[DFT (r2SCAN)] amorphous Sn₀.₅₃Zn₀.₃In₀.₁₇O₁.₆₁ (remark: a learned potential made the glass): εs = 15.8